Calculated properties

[r2SCAN-L] NiPt₃ in Pm3̄m, at the lattice parameters of TaPt₃ (remark: doubtful): degree of spin polarisation around EF = -44.97 %
[r²SCAN] W2Co3Cu in R-3m: degree of spin polarisation around EF = -32.94 %, maximum atom-resolved spin moment = 1.938 μB
[r²SCAN] MnNbAl in P63/mmc: degree of spin polarisation around EF = 2.85 %, maximum atom-resolved spin moment = 3.457 μB
[GGA-PBEsol] C₅TiW₄ in P6̄m2: degree of spin polarisation around EF = 16.81 %, Hill shear modulus = 215.3 GPa, isotropic Young's modulus in the Voigt–Reuss–Hill (VRH) scheme = 539.2 GPa, stiffness matrix element C11 = 644.0 GPa, stiffness matrix element C12 = 228.0 GPa, stiffness matrix element C13 = 165.0 GPa